Computed values

HgCd3S2Te2 (space group P3m1) (on the lattice of HgZn3S2Te2) was studied in SevenNet-l3i5 (machine-learned potential) (remark: without LO-TO splitting), where its highest phonon wavenumber at q = 0 (without LO–TO splitting) equals 310 cm⁻¹.

BCuHg2S4 (space group I-4) (+1.5% uniaxial strain along [100]) was studied in DFT-PBEsol, where its lowest zone-center optical phonon frequency (negative if imaginary) equals 33.86 cm⁻¹.

Within SevenNet-l3i5 (machine-learned potential), TiV4W (space group F-43m) (-2% biaxial strain in the (001) plane) is found to have an E(ε) − E(0) of 7.756 meV per atom and an average in-plane stress (σxx + σyy)/2 (tensile > 0) of -4.279 GPa.

ordered Ba2Mg0.5Zn0.5 (space group P4/mmm) was studied in SevenNet-0 (machine-learned potential) (remark: without LO-TO splitting), where its highest phonon wavenumber at q = 0 (without LO–TO splitting) equals 148 cm⁻¹.

CuSnSr (space group P4/nmm) was studied in DFT-r2SCAN, where its density of states N(E) averaged over approximately EF ± 0.2 eV equals 0.492 states/eV per atom, its Drude plasma energy ħω_p averaged over directions equals 3.927 eV, its Drude ħω_p (ab-plane component) equals 4.707 eV, its Drude plasma energy ħω_p along the c axis equals 1.393 eV, its orientationally averaged ρλ figure of merit equals 18.97 10⁻¹⁶ Ω m² and its bulk resistivity × MFP, basal plane equals 13.24 10⁻¹⁶ Ω m².

Within DFT-r2SCAN, CdHg4Mg2Se7 (space group R3m) is found to have a density of 6.310 g/cm³, a mean nearest-neighbour distance of 2.631 Å, a cell parameter a of 4.328 Å, a lattice constant c of 73.79 Å and an avg. NN distance at the Se site (4 neighbors) of 2.646 Å.

Within DFT-r2SCAN, Ga2YZn2 (space group I4/mmm) (at 3 GPa) is found to have a dilatation ΔV/V of -3.214 %.

Au2CaMgZn (space group F222) was studied in DFT-PBEsol, where its computed E_gap equals 0.00 eV.